Calculated properties

Formula, Space group, Method, Atomic volume [Å3/atom]
MgIr2Ga, P4/mmm, r2SCAN+rVV10, 14